Relaxed structures from a DFT study of Mo on W's site in free-standing monolayer WSe2 (2H) under 2% biaxial compression

They can include metastable forms and reference structures, such as a clean host or a free molecule. Learned potentials proposed many of the starting structures, and made any amorphous part.

A slab (MoSe72W35, charge +2), relaxed in r2SCAN+rVV10:
108
Lattice="19.3992 0 0 -9.6996 16.8002 0 0 0 19" pbc="T T F"
Se -0.001 1.864 7.81
Se 3.231 1.868 7.811
Se 6.468 1.864 7.809
Se 9.697 1.865 7.808
Se 12.933 1.869 7.807
Se 16.171 1.864 7.809
Se -1.616 4.67 7.808
Se 1.619 4.666 7.808
Se 4.847 4.664 7.809
Se 8.082 4.669 7.809
Se 11.319 4.665 7.808
Se 14.548 4.664 7.808
Se -3.23 7.465 7.808
Se -0.002 7.465 7.808
Se 3.233 7.469 7.809
Se 6.469 7.465 7.809
Se 9.697 7.465 7.808
Se 12.933 7.469 7.808
Se -4.852 10.265 7.808
Se -1.617 10.269 7.808
Se 1.619 10.265 7.808
Se 4.848 10.264 7.808
Se 8.083 10.27 7.808
Se 11.319 10.266 7.809
Se -6.464 13.069 7.808
Se -3.23 13.065 7.809
Se -0.002 13.064 7.808
Se 3.233 13.068 7.807
Se 6.468 13.064 7.807
Se 9.698 13.068 7.81
Se -8.079 15.865 7.811
Se -4.851 15.863 7.808
Se -1.617 15.869 7.808
Se 1.619 15.865 7.807
Se 4.847 15.864 7.807
Se 8.085 15.869 7.809
W 3.234 0 9.501
W 12.933 0.004 9.499
W -1.612 2.804 9.5
W 1.608 2.799 9.501
W 4.853 2.796 9.501
W 8.083 2.804 9.5
W 11.313 2.797 9.499
W 14.554 2.796 9.499
W 0.005 5.598 9.5
W 3.234 5.604 9.501
W 6.462 5.597 9.5
W 9.704 5.597 9.5
W 12.934 5.604 9.499
W 16.162 5.598 9.499
W -4.846 8.397 9.5
W -1.616 8.404 9.5
W 1.613 8.398 9.5
W 4.854 8.397 9.5
W 8.084 8.405 9.5
W 11.312 8.398 9.5
W -6.465 11.205 9.5
W -3.237 11.197 9.5
W 0.004 11.197 9.499
W 3.233 11.204 9.499
W 6.462 11.197 9.499
W 9.703 11.198 9.5
W -8.083 13.999 9.5
W -4.845 13.997 9.501
W -1.615 14.004 9.5
W 1.612 13.997 9.499
W 4.853 13.996 9.499
W 8.079 14.007 9.499
Mo -9.695 16.797 9.5
W -3.237 16.797 9.501
W 0.004 16.797 9.499
W 6.464 16.794 9.499
Se -0.002 1.864 11.191
Se 3.23 1.868 11.19
Se 6.469 1.864 11.192
Se 9.698 1.865 11.191
Se 12.934 1.868 11.19
Se 16.171 1.863 11.189
Se -1.616 4.67 11.191
Se 1.619 4.667 11.193
Se 4.847 4.664 11.192
Se 8.083 4.669 11.192
Se 11.319 4.665 11.191
Se 14.548 4.664 11.191
Se -3.23 7.465 11.191
Se -0.002 7.465 11.192
Se 3.233 7.47 11.192
Se 6.469 7.465 11.191
Se 9.697 7.465 11.191
Se 12.933 7.469 11.191
Se -4.852 10.264 11.191
Se -1.616 10.269 11.191
Se 1.619 10.265 11.191
Se 4.847 10.265 11.191
Se 8.083 10.27 11.191
Se 11.318 10.266 11.191
Se -6.465 13.069 11.193
Se -3.23 13.064 11.192
Se -0.002 13.065 11.191
Se 3.233 13.069 11.19
Se 6.467 13.065 11.191
Se 9.697 13.068 11.19
Se -8.08 15.865 11.19
Se -4.851 15.863 11.193
Se -1.616 15.869 11.192
Se 1.619 15.865 11.191
Se 4.847 15.864 11.19
Se 8.084 15.869 11.189

A slab (MoSe72W35, charge +1, net moment 1 μB), relaxed in r2SCAN+rVV10:
108
Lattice="19.3992 0 0 -9.6996 16.8002 0 0 0 19" pbc="T T F"
Se 0 1.866 7.813
Se 3.233 1.864 7.814
Se 6.466 1.865 7.812
Se 9.698 1.868 7.81
Se 12.934 1.869 7.808
Se 16.17 1.864 7.809
Se -1.615 4.669 7.81
Se 1.616 4.665 7.812
Se 4.847 4.665 7.813
Se 8.082 4.668 7.812
Se 11.316 4.666 7.81
Se 14.548 4.667 7.809
Se -3.234 7.466 7.81
Se -0.002 7.466 7.811
Se 3.233 7.466 7.812
Se 6.466 7.464 7.812
Se 9.697 7.468 7.811
Se 12.933 7.468 7.81
Se -4.851 10.267 7.81
Se -1.616 10.267 7.811
Se 1.616 10.264 7.81
Se 4.847 10.266 7.81
Se 8.083 10.268 7.81
Se 11.316 10.266 7.81
Se -6.462 13.066 7.81
Se -3.231 13.064 7.811
Se -0.001 13.066 7.809
Se 3.234 13.067 7.808
Se 6.466 13.065 7.807
Se 9.699 13.07 7.811
Se -8.078 15.863 7.812
Se -4.847 15.864 7.81
Se -1.614 15.868 7.81
Se 1.617 15.866 7.808
Se 4.849 15.867 7.806
Se 8.089 15.869 7.81
Mo 0.006 -0.001 9.5
W 9.703 0.001 9.5
W 12.932 0.002 9.497
W -1.614 2.802 9.5
W 1.613 2.798 9.502
W 4.852 2.799 9.503
W 8.081 2.802 9.502
W 11.316 2.798 9.499
W 14.553 2.8 9.498
W 0.002 5.6 9.502
W 3.23 5.601 9.503
W 6.464 5.597 9.502
W 9.701 5.601 9.501
W 12.931 5.602 9.5
W 16.164 5.598 9.5
W -4.848 8.4 9.5
W -1.619 8.401 9.501
W 1.615 8.397 9.502
W 4.851 8.4 9.501
W 8.08 8.403 9.501
W 11.314 8.398 9.5
W -6.468 11.201 9.501
W -3.234 11.197 9.501
W 0.002 11.2 9.5
W 3.231 11.202 9.499
W 6.464 11.198 9.499
W 9.7 11.202 9.5
W -8.079 13.998 9.5
W -4.846 13.999 9.501
W -1.617 14.002 9.5
W 1.616 13.998 9.498
W 4.852 14.001 9.497
W 8.079 14.005 9.498
W -6.465 16.795 9.502
W -3.232 16.796 9.502
W 6.469 16.794 9.497
Se -0.001 1.865 11.189
Se 3.232 1.864 11.192
Se 6.467 1.864 11.192
Se 9.699 1.867 11.19
Se 12.935 1.868 11.188
Se 16.169 1.862 11.187
Se -1.617 4.668 11.191
Se 1.615 4.665 11.193
Se 4.847 4.666 11.193
Se 8.084 4.668 11.192
Se 11.316 4.665 11.19
Se 14.547 4.666 11.189
Se -3.234 7.465 11.191
Se -0.003 7.466 11.192
Se 3.233 7.467 11.192
Se 6.466 7.466 11.192
Se 9.697 7.468 11.191
Se 12.933 7.468 11.19
Se -4.851 10.266 11.191
Se -1.615 10.268 11.191
Se 1.617 10.265 11.191
Se 4.847 10.268 11.19
Se 8.082 10.27 11.19
Se 11.315 10.266 11.19
Se -6.463 13.066 11.192
Se -3.23 13.064 11.191
Se 0.001 13.067 11.19
Se 3.235 13.069 11.188
Se 6.465 13.066 11.189
Se 9.697 13.071 11.188
Se -8.08 15.863 11.19
Se -4.847 15.864 11.194
Se -1.612 15.867 11.191
Se 1.619 15.866 11.189
Se 4.849 15.867 11.187
Se 8.087 15.869 11.186

A slab (MoSe72W35), relaxed in r2SCAN+rVV10:
108
Lattice="19.3992 0 0 -9.6996 16.8002 0 0 0 19" pbc="T T F"
Se 0.002 1.866 7.813
Se 3.232 1.864 7.813
Se 6.466 1.866 7.811
Se 9.699 1.867 7.81
Se 12.934 1.867 7.81
Se 16.17 1.865 7.813
Se -1.617 4.667 7.811
Se 1.616 4.667 7.812
Se 4.848 4.666 7.812
Se 8.082 4.667 7.811
Se 11.315 4.667 7.811
Se 14.549 4.666 7.811
Se -3.234 7.466 7.811
Se -0.001 7.466 7.811
Se 3.232 7.466 7.812
Se 6.465 7.467 7.811
Se 9.698 7.467 7.811
Se 12.931 7.467 7.811
Se -4.85 10.266 7.81
Se -1.616 10.266 7.811
Se 1.617 10.266 7.811
Se 4.849 10.267 7.811
Se 8.082 10.268 7.811
Se 11.315 10.267 7.811
Se -6.463 13.065 7.811
Se -3.231 13.065 7.81
Se 0.001 13.066 7.81
Se 3.234 13.067 7.81
Se 6.466 13.068 7.81
Se 9.701 13.069 7.811
Se -8.078 15.865 7.813
Se -4.845 15.864 7.81
Se -1.615 15.866 7.81
Se 1.618 15.867 7.81
Se 4.851 15.867 7.809
Se 8.088 15.868 7.813
Mo 0.006 -0.001 9.5
W 6.469 -0.001 9.5
W 9.701 0 9.499
W 12.934 0 9.499
W -1.611 2.8 9.5
W 1.615 2.8 9.501
W 4.849 2.799 9.501
W 8.083 2.8 9.5
W 11.316 2.8 9.499
W 14.551 2.799 9.5
W -3.234 5.6 9.5
W -0.001 5.601 9.501
W 3.232 5.6 9.501
W 6.465 5.6 9.5
W 9.698 5.6 9.5
W 12.932 5.6 9.5
W -4.851 8.4 9.5
W -1.617 8.399 9.5
W 1.616 8.4 9.501
W 4.848 8.4 9.5
W 8.082 8.4 9.5
W 11.314 8.4 9.5
W -6.466 11.198 9.5
W -3.233 11.198 9.5
W 0 11.2 9.5
W 3.233 11.2 9.5
W 6.465 11.201 9.5
W 9.699 11.202 9.5
W -8.077 14.001 9.5
W -4.847 13.998 9.5
W -1.615 13.999 9.5
W 1.617 14 9.499
W 4.849 14.001 9.499
W 8.082 14.002 9.499
W -6.463 16.794 9.5
W 6.469 16.796 9.499
Se 0.002 1.865 11.188
Se 3.232 1.864 11.188
Se 6.467 1.866 11.189
Se 9.7 1.867 11.189
Se 12.934 1.867 11.188
Se 16.169 1.865 11.187
Se -1.617 4.667 11.19
Se 1.615 4.667 11.19
Se 4.849 4.666 11.19
Se 8.082 4.667 11.189
Se 11.315 4.667 11.189
Se 14.549 4.666 11.189
Se -3.234 7.466 11.189
Se -0.001 7.467 11.19
Se 3.232 7.467 11.19
Se 6.465 7.467 11.189
Se 9.698 7.467 11.189
Se 12.931 7.466 11.189
Se -4.85 10.266 11.189
Se -1.616 10.266 11.189
Se 1.617 10.267 11.189
Se 4.849 10.267 11.189
Se 8.082 10.268 11.189
Se 11.315 10.267 11.188
Se -6.463 13.065 11.189
Se -3.23 13.065 11.189
Se 0.002 13.066 11.189
Se 3.234 13.067 11.189
Se 6.466 13.068 11.188
Se 9.7 13.07 11.188
Se -8.078 15.865 11.188
Se -4.845 15.863 11.191
Se -1.614 15.866 11.189
Se 1.618 15.867 11.188
Se 4.851 15.867 11.189
Se 8.087 15.868 11.186

A slab (MoSe72W35), relaxed in HSE06:
108
Lattice="19.3288 0 0 -9.6644 16.7392 0 0 0 19" pbc="T T F"
Se 0 1.855 7.818
Se 3.22 1.858 7.814
Se 6.443 1.86 7.813
Se 9.666 1.86 7.815
Se 12.888 1.859 7.816
Se 16.11 1.858 7.817
Se -1.611 4.65 7.815
Se 1.61 4.65 7.813
Se 4.832 4.649 7.813
Se 8.054 4.65 7.814
Se 11.276 4.649 7.815
Se 14.497 4.648 7.815
Se -3.221 7.439 7.814
Se 0 7.44 7.813
Se 3.222 7.44 7.813
Se 6.443 7.44 7.814
Se 9.664 7.44 7.814
Se 12.886 7.439 7.814
Se -4.832 10.229 7.813
Se -1.61 10.229 7.814
Se 1.612 10.23 7.814
Se 4.833 10.23 7.815
Se 8.054 10.231 7.815
Se 11.275 10.23 7.814
Se -6.441 13.019 7.813
Se -3.219 13.018 7.813
Se 0.002 13.019 7.814
Se 3.223 13.02 7.816
Se 6.443 13.021 7.816
Se 9.665 13.023 7.816
Se -8.055 15.81 7.818
Se -4.83 15.808 7.813
Se -1.609 15.809 7.814
Se 1.613 15.809 7.816
Se 4.833 15.809 7.816
Se 8.059 15.812 7.82
Mo 0.002 0 9.5
W 6.444 -0.001 9.498
W 9.666 0 9.5
W 12.887 0 9.502
W -1.606 2.79 9.5
W 1.607 2.789 9.498
W 4.831 2.789 9.498
W 8.054 2.79 9.499
W 11.276 2.79 9.5
W 14.499 2.789 9.501
W -3.222 5.58 9.5
W 0 5.58 9.499
W 3.221 5.579 9.498
W 6.442 5.579 9.498
W 9.664 5.58 9.499
W 12.886 5.579 9.5
W -4.832 8.369 9.499
W -1.61 8.369 9.499
W 1.611 8.369 9.499
W 4.832 8.37 9.499
W 8.054 8.37 9.499
W 11.275 8.37 9.499
W -6.442 11.159 9.499
W -3.221 11.158 9.498
W 0.001 11.159 9.499
W 3.222 11.159 9.5
W 6.443 11.16 9.501
W 9.664 11.161 9.5
W -4.83 13.948 9.498
W -1.609 13.949 9.499
W 1.612 13.949 9.501
W 4.832 13.95 9.502
W -8.05 13.952 9.499
W 8.054 13.953 9.501
W -6.443 16.735 9.499
W 6.446 16.736 9.501
Se 0.002 1.855 11.181
Se 3.22 1.858 11.182
Se 6.443 1.86 11.183
Se 9.664 1.86 11.185
Se 12.887 1.86 11.186
Se 16.111 1.859 11.185
Se 1.61 4.65 11.184
Se 4.832 4.649 11.183
Se 8.053 4.65 11.184
Se 14.497 4.65 11.185
Se -1.61 4.651 11.185
Se 11.275 4.65 11.185
Se -3.221 7.44 11.184
Se 0 7.44 11.184
Se 3.221 7.439 11.184
Se 6.443 7.439 11.184
Se 9.664 7.44 11.184
Se 12.886 7.44 11.184
Se -4.832 10.229 11.184
Se -1.61 10.229 11.184
Se 1.611 10.229 11.185
Se 4.833 10.229 11.185
Se 8.054 10.23 11.185
Se 11.275 10.23 11.184
Se -6.44 13.019 11.184
Se -3.22 13.018 11.184
Se 0.001 13.019 11.185
Se 3.222 13.019 11.186
Se 6.443 13.02 11.186
Se 9.666 13.022 11.184
Se -8.054 15.811 11.18
Se -4.83 15.807 11.184
Se -1.61 15.809 11.184
Se 1.611 15.809 11.186
Se 4.833 15.809 11.187
Se 8.06 15.812 11.182

A slab (MoSe72W35, charge -1, net moment 1 μB), relaxed in r2SCAN+rVV10:
108
Lattice="19.3992 0 0 -9.6996 16.8002 0 0 0 19" pbc="T T F"
Se 0 1.862 7.814
Se 3.228 1.864 7.814
Se 6.467 1.867 7.809
Se 9.698 1.869 7.811
Se 12.931 1.874 7.806
Se 16.165 1.867 7.812
Se -1.616 4.67 7.814
Se 1.618 4.666 7.809
Se 4.847 4.663 7.812
Se 8.083 4.668 7.813
Se 11.32 4.665 7.799
Se 14.542 4.664 7.805
Se -3.231 7.467 7.808
Se -0.001 7.47 7.811
Se 3.232 7.473 7.808
Se 6.464 7.467 7.812
Se 9.7 7.465 7.812
Se 12.931 7.467 7.811
Se -4.851 10.264 7.811
Se -1.616 10.268 7.811
Se 1.621 10.264 7.799
Se 4.843 10.264 7.806
Se 8.083 10.271 7.816
Se 11.319 10.266 7.809
Se -6.466 13.072 7.807
Se -3.234 13.067 7.811
Se 0.001 13.064 7.811
Se 3.231 13.066 7.81
Se 6.467 13.069 7.807
Se 9.699 13.073 7.813
Se -8.073 15.862 7.792
Se -4.855 15.864 7.807
Se -1.617 15.869 7.816
Se 1.62 15.866 7.809
Se 4.847 15.863 7.806
Se 8.085 15.87 7.813
W 6.459 0.003 9.501
W 9.708 0.001 9.5
W 12.934 0.002 9.499
W 16.156 0 9.499
W 1.612 2.801 9.5
W 4.853 2.794 9.501
W 8.082 2.801 9.5
W 11.315 2.809 9.5
W 14.547 2.801 9.499
W 17.779 2.8 9.499
W 0.008 5.602 9.5
W 3.23 5.603 9.5
W 6.461 5.602 9.501
W 9.713 5.593 9.5
W 12.926 5.594 9.5
W 16.157 5.601 9.499
W -4.846 8.396 9.5
W -1.617 8.401 9.5
W 1.616 8.41 9.5
W 4.848 8.401 9.5
W 8.08 8.399 9.5
W 11.315 8.401 9.5
W -6.467 11.202 9.5
W -3.238 11.202 9.5
W 0.014 11.192 9.5
W 3.227 11.194 9.499
W 6.456 11.204 9.5
W 9.709 11.203 9.5
W -8.079 14.016 9.5
W -4.85 14 9.5
W -1.619 13.998 9.5
W 1.616 14 9.499
W 4.853 13.997 9.499
W 8.079 14.004 9.499
Mo -9.672 16.785 9.5
W -6.476 16.788 9.5
Se -0.001 1.862 11.186
Se 3.227 1.864 11.187
Se 6.467 1.867 11.193
Se 9.699 1.869 11.189
Se 12.932 1.873 11.193
Se 16.164 1.866 11.186
Se -1.617 4.67 11.185
Se 1.617 4.666 11.192
Se 4.847 4.664 11.189
Se 8.083 4.668 11.188
Se 11.321 4.665 11.2
Se 14.543 4.664 11.194
Se -3.231 7.467 11.191
Se -0.001 7.47 11.189
Se 3.231 7.473 11.193
Se 6.464 7.468 11.189
Se 9.7 7.465 11.188
Se 12.931 7.467 11.188
Se -4.851 10.264 11.189
Se -1.616 10.268 11.188
Se 1.621 10.265 11.201
Se 4.843 10.265 11.194
Se 8.083 10.271 11.183
Se 11.319 10.266 11.191
Se -6.466 13.072 11.193
Se -3.234 13.067 11.189
Se 0.001 13.064 11.188
Se 3.231 13.067 11.188
Se 6.467 13.069 11.192
Se 9.699 13.074 11.186
Se -8.074 15.862 11.208
Se -4.855 15.863 11.194
Se -1.616 15.869 11.184
Se 1.621 15.866 11.19
Se 4.847 15.863 11.191
Se 8.084 15.87 11.185

A slab (MoSe72W35, charge -2), relaxed in r2SCAN+rVV10:
108
Lattice="19.3992 0 0 -9.6996 16.8002 0 0 0 19" pbc="T T F"
Se 0 1.862 7.813
Se 3.226 1.866 7.812
Se 6.466 1.869 7.808
Se 9.697 1.873 7.809
Se 12.929 1.877 7.805
Se 16.16 1.867 7.812
Se -1.614 4.671 7.821
Se 1.619 4.661 7.8
Se 4.84 4.662 7.809
Se 8.085 4.67 7.816
Se 11.321 4.662 7.786
Se 14.534 4.663 7.803
Se -3.232 7.468 7.809
Se -0.002 7.473 7.809
Se 3.229 7.476 7.807
Se 6.461 7.468 7.811
Se 9.7 7.466 7.811
Se 12.928 7.47 7.81
Se -4.857 10.264 7.808
Se -1.614 10.27 7.815
Se 1.622 10.262 7.785
Se 4.835 10.264 7.804
Se 8.084 10.274 7.824
Se 11.32 10.263 7.801
Se -6.468 13.077 7.807
Se -3.237 13.068 7.811
Se 0.001 13.065 7.811
Se 3.229 13.069 7.809
Se 6.466 13.072 7.807
Se 9.698 13.079 7.812
Se -8.073 15.858 7.772
Se -4.864 15.864 7.806
Se -1.615 15.871 7.822
Se 1.622 15.863 7.803
Se 4.84 15.862 7.801
Se 8.088 15.875 7.82
W 6.45 0.006 9.5
W 9.721 0.003 9.5
W 16.14 0.002 9.5
W 1.61 2.803 9.5
W 4.854 2.795 9.5
W 8.08 2.799 9.5
W 11.311 2.819 9.5
W 14.547 2.803 9.5
W 17.775 2.794 9.5
W 0.023 5.603 9.5
W 3.222 5.597 9.5
W 6.451 5.603 9.5
W 9.731 5.589 9.5
W 12.913 5.588 9.5
W 16.147 5.603 9.5
W -4.845 8.397 9.5
W -1.618 8.4 9.5
W 1.613 8.419 9.5
W 4.848 8.403 9.5
W 8.077 8.394 9.5
W 11.313 8.404 9.5
W -3.247 11.203 9.5
W 0.032 11.188 9.5
W 3.213 11.188 9.5
W 6.445 11.208 9.5
W 9.725 11.205 9.5
W 12.925 11.196 9.5
W -8.083 14.03 9.5
W -4.85 14.001 9.5
W -1.622 13.992 9.5
W 1.614 14.002 9.5
W 4.854 14.001 9.5
W 8.078 14.004 9.5
Mo -9.645 16.778 9.5
W -6.496 16.779 9.5
W 3.231 16.797 9.5
Se -0.001 1.862 11.187
Se 3.225 1.866 11.188
Se 6.466 1.869 11.192
Se 9.697 1.873 11.19
Se 12.929 1.877 11.194
Se 16.16 1.867 11.187
Se -1.614 4.671 11.179
Se 1.618 4.661 11.199
Se 4.84 4.663 11.191
Se 8.085 4.67 11.184
Se 11.321 4.662 11.214
Se 14.534 4.663 11.197
Se -3.232 7.468 11.191
Se -0.002 7.473 11.191
Se 3.229 7.476 11.193
Se 6.461 7.468 11.189
Se 9.7 7.466 11.189
Se 12.928 7.469 11.19
Se -4.857 10.264 11.192
Se -1.614 10.27 11.185
Se 1.622 10.262 11.215
Se 4.835 10.264 11.196
Se 8.084 10.274 11.176
Se 11.32 10.263 11.199
Se -6.468 13.076 11.193
Se -3.237 13.068 11.19
Se 0.001 13.065 11.189
Se 3.229 13.069 11.191
Se 6.466 13.072 11.192
Se 9.698 13.079 11.188
Se -8.073 15.858 11.228
Se -4.864 15.864 11.194
Se -1.615 15.871 11.178
Se 1.622 15.863 11.196
Se 4.84 15.862 11.199
Se 8.087 15.875 11.18

A slab (MoSe72W35, charge -1, net moment 1 μB), relaxed in HSE06:
108
Lattice="19.3288 0 0 -9.6644 16.7392 0 0 0 19" pbc="T T F"
Se -0.019 1.838 7.834
Se 3.211 1.852 7.818
Se 6.439 1.857 7.814
Se 9.659 1.861 7.815
Se 12.877 1.865 7.812
Se 16.087 1.872 7.812
Se 1.603 4.64 7.814
Se 4.825 4.644 7.819
Se -1.61 4.652 7.801
Se 8.049 4.651 7.816
Se 11.272 4.652 7.814
Se 14.488 4.655 7.813
Se -3.222 7.435 7.817
Se -0.001 7.437 7.816
Se 3.219 7.438 7.815
Se 6.44 7.442 7.815
Se 9.661 7.443 7.816
Se 12.883 7.444 7.815
Se -4.829 10.227 7.814
Se -1.608 10.227 7.815
Se 1.613 10.228 7.813
Se 4.832 10.233 7.815
Se 8.055 10.239 7.818
Se 11.276 10.234 7.814
Se -6.437 13.017 7.817
Se -3.216 13.016 7.813
Se 0.003 13.018 7.815
Se 3.223 13.021 7.816
Se 6.447 13.031 7.814
Se 9.666 13.033 7.818
Se -8.017 15.789 7.765
Se -4.826 15.806 7.817
Se -1.607 15.807 7.814
Se 1.615 15.812 7.817
Se 4.83 15.808 7.802
Se 8.064 15.837 7.834
W 6.45 -0.001 9.5
W 9.664 0.001 9.5
W 12.894 -0.001 9.5
W 16.065 0.027 9.5
W 1.601 2.786 9.5
W 4.829 2.78 9.5
W 8.048 2.79 9.5
W 11.267 2.793 9.5
W 14.483 2.798 9.5
W 17.674 2.813 9.5
W -3.216 5.573 9.5
W -0.004 5.575 9.5
W 3.213 5.577 9.5
W 6.438 5.581 9.5
W 9.662 5.581 9.5
W 12.879 5.586 9.5
W -4.833 8.369 9.5
W -1.611 8.369 9.5
W 1.61 8.37 9.5
W 4.831 8.371 9.5
W 8.05 8.373 9.5
W 11.273 8.375 9.5
W -6.438 11.154 9.5
W -3.218 11.159 9.5
W 0.005 11.157 9.5
W 3.22 11.16 9.5
W 6.441 11.168 9.5
W 9.671 11.168 9.5
W -4.822 13.944 9.5
W -1.608 13.947 9.5
W 1.612 13.95 9.5
W -8.04 13.97 9.5
W 4.834 13.955 9.5
W 8.053 13.96 9.5
Mo -9.554 16.676 9.5
W -6.454 16.717 9.5
Se -0.019 1.838 11.166
Se 3.211 1.852 11.182
Se 6.44 1.857 11.187
Se 9.659 1.861 11.185
Se 12.877 1.865 11.187
Se 16.087 1.872 11.188
Se 1.603 4.64 11.186
Se 4.825 4.644 11.182
Se -1.61 4.652 11.199
Se 8.049 4.651 11.184
Se 11.272 4.652 11.186
Se 14.488 4.655 11.187
Se -3.222 7.435 11.183
Se -0.001 7.437 11.184
Se 3.219 7.438 11.185
Se 6.44 7.442 11.185
Se 9.661 7.443 11.184
Se 12.883 7.444 11.185
Se -4.829 10.227 11.186
Se -1.608 10.227 11.185
Se 1.613 10.228 11.187
Se 4.832 10.233 11.185
Se 8.055 10.239 11.182
Se 11.276 10.234 11.186
Se -6.437 13.017 11.183
Se -3.216 13.016 11.187
Se 0.003 13.018 11.185
Se 3.223 13.021 11.184
Se 6.447 13.031 11.186
Se 9.666 13.033 11.182
Se -8.017 15.789 11.235
Se -4.826 15.806 11.183
Se -1.607 15.807 11.186
Se 1.615 15.812 11.183
Se 4.83 15.808 11.198
Se 8.064 15.837 11.166

A slab (MoSe72W35), relaxed in HSE06:
108
Lattice="19.3288 0 0 -9.6644 16.7392 0 0 0 19" pbc="T T F"
Se 0 1.854 7.819
Se 3.22 1.856 7.817
Se 6.442 1.858 7.815
Se 9.664 1.86 7.815
Se 12.885 1.861 7.814
Se 16.109 1.86 7.815
Se -1.61 4.65 7.815
Se 1.61 4.647 7.815
Se 4.831 4.647 7.816
Se 8.052 4.65 7.815
Se 11.273 4.651 7.814
Se 14.495 4.65 7.815
Se -3.22 7.439 7.814
Se 0.002 7.438 7.815
Se 3.222 7.437 7.815
Se 6.443 7.439 7.815
Se 9.663 7.441 7.815
Se 12.885 7.44 7.815
Se -4.83 10.229 7.814
Se -1.608 10.227 7.814
Se 1.613 10.227 7.814
Se 4.834 10.229 7.814
Se 8.055 10.232 7.815
Se 11.275 10.231 7.814
Se -6.44 13.018 7.815
Se -3.218 13.017 7.814
Se 0.003 13.017 7.814
Se 3.224 13.018 7.814
Se 6.444 13.021 7.813
Se 9.666 13.023 7.816
Se -8.056 15.811 7.818
Se -4.829 15.806 7.815
Se -1.608 15.808 7.815
Se 1.612 15.809 7.814
Se 4.833 15.809 7.814
Se 8.059 15.813 7.818
Mo 0.001 0 9.5
W 6.446 -0.002 9.5
W 9.666 -0.001 9.499
W 12.886 0 9.499
W 16.11 -0.002 9.499
W -1.608 2.788 9.5
W 1.607 2.788 9.501
W 4.831 2.787 9.501
W 8.053 2.79 9.5
W 11.274 2.791 9.499
W 14.497 2.79 9.499
W -3.222 5.58 9.5
W 0.001 5.578 9.501
W 3.22 5.577 9.501
W 6.441 5.579 9.501
W 9.663 5.581 9.5
W 12.884 5.58 9.499
W -4.831 8.369 9.499
W -1.609 8.368 9.5
W 1.612 8.368 9.5
W 4.832 8.369 9.5
W 8.053 8.371 9.5
W 11.275 8.371 9.499
W -6.442 11.158 9.499
W -3.219 11.158 9.499
W 0.003 11.157 9.5
W 3.223 11.158 9.5
W 6.444 11.162 9.499
W 9.666 11.162 9.499
W -4.828 13.946 9.5
W -1.607 13.947 9.499
W 1.613 13.949 9.499
W 4.834 13.95 9.499
W -8.049 13.953 9.5
W 8.053 13.954 9.499
W -6.443 16.733 9.5
Se -0.001 1.854 11.181
Se 3.22 1.856 11.184
Se 6.443 1.858 11.186
Se 9.664 1.86 11.185
Se 12.885 1.861 11.184
Se 16.108 1.859 11.184
Se -1.611 4.649 11.185
Se 1.61 4.647 11.187
Se 4.831 4.647 11.186
Se 8.052 4.65 11.185
Se 11.273 4.651 11.185
Se 14.495 4.65 11.184
Se -3.221 7.439 11.185
Se 0.001 7.438 11.186
Se 3.222 7.438 11.186
Se 6.443 7.44 11.185
Se 9.664 7.441 11.185
Se 12.885 7.44 11.184
Se -4.83 10.228 11.184
Se -1.608 10.228 11.185
Se 1.613 10.228 11.185
Se 4.834 10.23 11.185
Se 8.055 10.232 11.184
Se 11.276 10.231 11.185
Se -6.44 13.018 11.185
Se -3.218 13.017 11.185
Se 0.003 13.018 11.185
Se 3.224 13.019 11.184
Se 6.444 13.021 11.185
Se 9.666 13.023 11.183
Se -8.056 15.811 11.182
Se -4.829 15.806 11.185
Se -1.608 15.807 11.185
Se 1.612 15.809 11.185
Se 4.833 15.809 11.184
Se 8.058 15.813 11.181
